Calculated properties

[DFT-PBEsol] PbO (lead(II) oxide), 2D form: electron band mass = 0.39 m0
[DFT-PBEsol] YGa2N3 (space group C2/c): electron band mass = 0.18 m0
[DFT-PBEsol] Y6ScGaN8 (space group C2/m) (remark: doubtful: the gap is so narrow that the bands may be inverted): electron band mass = 0.19 m0
[DFT-PBE] orthorhombic ZrTiSrBaO₆ (space group Pmmm): electron band mass = 0.58 m0
[DFT-PBE] monoclinic VTaO₅ (space group P2₁/m) (remark: doubtful): electron band mass = 3.00 m0
[DFT (r2SCAN)] orthorhombic GeSe₂ (germanium diselenide) (space group Fdd2), +1.5% biaxial strain in the (001) plane: electron band mass = 4.88 m0
[DFT-PBEsol] Mg2Zn3O5 (space group Imm2), +2% uniaxial strain along [100]: electron band mass = 0.23 m0
[DFT (r2SCAN)] monoclinic SnSiO₄ (space group P2₁), +2.4% uniaxial strain along [100]: electron band mass = 0.54 m0
[rev-vdW-DF2] orthorhombic SnGeSe₂ (space group Pmc2₁), +0.5% biaxial strain in the (001) plane (remark: doubtful): electron band mass = 0.26 m0
[GLLB-SC] monoclinic GeSi₂O₆ (space group C2): electron band mass = 0.58 m0
[optB88-vdW] hexagonal TiO₂ (titanium dioxide) (space group P6₂22), +2% biaxial strain in the (10-10) plane: electron band mass = 1.22 m0; vs experiment: unstrained TiO2 (anatase, I41/amd): electron mass 1 m_e (single crystal)
[DFT-PBE] monoclinic AgLi₂Cl₃ (space group C2/m): electron band mass = 0.45 m0
[DFT-PBEsol] orthorhombic Ti₂BiKO₆ (space group Amm2), on the lattice of KBiHf2O6: electron band mass = 1.00 m0
[optB88-vdW] rhombohedral NbVAg₂O₆ (space group R3), on the lattice of Ag2TaNbO6 (remark: doubtful): electron band mass = 1.79 m0
[GLLB-SC] BaCaTi2O6 (space group P4/mmm): electron band mass = 0.75 m0
[PBE+D3] Al2AsSb (space group R3m), +1.6% biaxial strain in the (0001) plane, other dimensions held: electron band mass = 0.08 m0
[DFT-PBE] monoclinic NbLaBa₂O₆ (space group C2/m), -3.6% biaxial strain in the (001) plane, other dimensions held: electron band mass = 0.77 m0
[DFT (r2SCAN)] monoclinic Ge₄SSe₇ (space group C2): electron band mass = 1.14 m0
[DFT-PBE] 8H-silicon carbide, +1.6% uniaxial strain along [1-100]: electron band mass = 0.38 m0; vs experiment: unstrained SiC (α, wurtzite, P63mc): electron mass 0.6 m_e
[optB88-vdW] monoclinic AlIn₂Cu₃O₆ (space group C2/m), +2% uniaxial strain along [100]: electron band mass = 0.43 m0
[DFT-PBEsol] tetragonal Mg₂STe (space group P4/mmm): electron band mass = 0.26 m0
[DFT (LDA)] orthorhombic Al₂Ga₂InP₅ (space group Imm2), -1.2% biaxial strain in the (010) plane: electron band mass = 0.36 m0
[PBE+D3(BJ)] trigonal W₂SSe₃ (space group P3̄m1): electron band mass = 0.50 m0
[rSCAN] rhombohedral GaInY₂O₆ (space group R3): electron band mass = 0.37 m0
[DFT-PBE] orthorhombic SnLi₃C₂ (space group Imm2) (remark: doubtful: the gap is so narrow that the bands may be inverted): electron band mass = 0.87 m0
[PW91] BaB2ZrO6 (space group R-3), -3% biaxial strain in the (0001) plane, other dimensions held (remark: doubtful): electron band mass = 2.01 m0
[DFT (r2SCAN)] B2NP (space group C2/m): electron band mass = 0.30 m0
[DFT-PBEsol] Mg3Zn5O8 (space group Cm), -2.25% biaxial strain in the (100) plane, other dimensions held: electron band mass = 0.24 m0
[DFT (r2SCAN)] monoclinic Li₂N₂S₃O₃ (space group C2), +1% uniaxial strain along [100]: electron band mass = 1.97 m0
[DFT (LDA)] rhombohedral LaSb₅O₁₂ (space group R3̄m), +1.5% biaxial strain in the (0001) plane: electron band mass = 1.31 m0
[PBE+D3(BJ)] rhombohedral AlGaAsSb (space group R3m): electron band mass = 0.08 m0
[DFT (r2SCAN)] hexagonal MoWTe₄ (space group P6̄m2): electron band mass = 0.48 m0